First-principles data

According to MACE-MPA-0 (machine-learned potential), Ta₄W₃ in I4/mmm (remark: without LO-TO splitting) has an ω_max(Γ) of 173 1/cm.

At the HISS level, Ti₃AuN in Pm3̄m (+1% biaxial strain in the (001) plane) (remark: doubtful: the cells may be in different spin or electronic states, so their differences needn't come from the stated change; without LO-TO splitting) shows an ω_max(Γ) of 703 1/cm.

According to SevenNet-0 (machine-learned potential), Sc₂RuNi in P4/mmm (at 10 GPa) (remark: without LO-TO splitting) has an ω_max(Γ) of 268 1/cm.

According to r2SCAN+D3(BJ), BaCaPd₂O₆ in Amm2 (remark: without LO-TO splitting) has an ω_max(Γ) of 648 1/cm.

At the HSE06 level, RbCu₃S₂ in C2/m (remark: without LO-TO splitting) shows an ω_max(Γ) of 315 1/cm.

As measured, HfO2 (monoclinic, P21/c) has a highest zone-centre phonon of 774 cm⁻¹ (highest Raman-active mode, Raman spectroscopy). At the PBEsol level, hafnia in C2/m (remark: doubtful: two programs disagree under PBEsol; without LO-TO splitting) shows an ω_max(Γ) of 779 1/cm.

At the r2SCAN level, ScNiAs in F4̄3m (-1.5% biaxial strain in the (001) plane) (remark: without LO-TO splitting) shows an ω_max(Γ) of 282 1/cm.

At the HSE06 level, NbRu₅ in P6̄2m (remark: without LO-TO splitting) shows an ω_max(Γ) of 233 1/cm.